First-principles data

Task: estimate the rev-vdW-DF2 result for Ta substituting for Sr (17-fold site) in Sr3Zn11 (space group Immm) (16.7% Ta).
Answer: D(E) averaged from about 0.4 eV below to about 0.4 eV above E_F 0.398 states/eV per atom

Task: estimate the DFT (PBEsol) result for substitutional Ga on the Ge site (Ga(Ge)) (6-fold site) in U3Cu4Ge4 (uranium copper germanide) (space group C2/m, monoclinic) (1 in every 12 substituted).
Answer: D(E) averaged from about 0.4 eV below to about 0.4 eV above E_F 1.613 states/eV per atom, spin polarization ratio near the Fermi energy 73.54 %, net spin magnetisation per cell 20.94 Bohr magnetons and highest spin magnetic moment among all atomic sites 1.976 Bohr magnetons

Task: estimate the v2-sregTM result for substitutional O on the N site (O(N)) (site 3 of 5) in Nb5V3C3N5 (space group P3m1, trigonal) (20% O substitution).
Answer: D(E) averaged from about 0.4 eV below to about 0.4 eV above E_F 0.396 states/eV per atom

Task: estimate the SCAN+rVV10 result for Sr substituting for Ca in BaCaIr2N2 (space group P-4m2) (1 in 4).
Answer: D(E) averaged from about 0.4 eV below to about 0.4 eV above E_F 0.347 states/eV per atom

Q: What does DFT (PBEsol) give for the neutral Se vacancy (V(Se)) (site 3 of 4) in a sheet of Nb3ReSe8 (niobium rhenium selenide) (supercell size: 36 atoms)?
A: The D(E) averaged from about 0.4 eV below to about 0.4 eV above E_F is 0.402 states/eV per atom, the net spin magnetisation per cell is 0.000 Bohr magnetons and the highest spin magnetic moment among all atomic sites is 0.000 Bohr magnetons.

Task: estimate the r2SCAN meta-GGA result for the Sc-Ir-Co compound Sc2IrCo (space group P4/mmm, tetragonal).
Answer: D(E) averaged from about 0.4 eV below to about 0.4 eV above E_F 0.386 states/eV per atom, spin polarization ratio near the Fermi energy 1.72 % and highest spin magnetic moment among all atomic sites 1.230 Bohr magnetons

Task: estimate the HSE06+D3(BJ) result for the neutral Hf vacancy (V(Hf)) in HfZrTiTe6 (hafnium zirconium titanium telluride) (space group P3m1, trigonal) (supercell size: 36 atoms).
Answer: D(E) averaged from about 0.4 eV below to about 0.4 eV above E_F 0.312 states/eV per atom

Q: What does vdW-DF3-opt1 give for a neutral Sr vacancy (17-fold site) in Sr3Mg9Zn2 (space group Immm) (42-atom cell)?
A: The D(E) averaged from about 0.4 eV below to about 0.4 eV above E_F is 0.575 states/eV per atom.

Task: estimate the HSE06 hybrid DFT result for substitutional Mn on the Sn site (Mn(Sn)) in hexagonal Ti3Sn (16.7% Mn substitution) (remark: doubtful: the cells may be in different spin or electronic states, so their differences needn't come from the stated change).
Answer: D(E) averaged from about 0.4 eV below to about 0.4 eV above E_F 0.459 states/eV per atom

Task: estimate the DFT (PBEsol) result for the neutral Al vacancy (V(Al)) in Ti2Mn2Ir2ZnAl (space group P-4m2, tetragonal) (supercell size: 32 atoms).
Answer: D(E) averaged from about 0.4 eV below to about 0.4 eV above E_F 0.801 states/eV per atom, spin polarization ratio near the Fermi energy -60.96 %, net spin magnetisation per cell 14.42 Bohr magnetons and highest spin magnetic moment among all atomic sites 2.795 Bohr magnetons

Q: What does r2SCAN+D3(BJ)-ATM+SOC give for a neutral Pd vacancy in Ir2PdZn4 (space group I4/mmm) (28-atom cell)?
A: The D(E) averaged from about 0.4 eV below to about 0.4 eV above E_F is 0.295 states/eV per atom.

Q: What does TM give for IrNiGe2 (iridium nickel germanide) (space group Pmc2_1, orthorhombic)?
A: The D(E) averaged from about 0.4 eV below to about 0.4 eV above E_F is 0.322 states/eV per atom.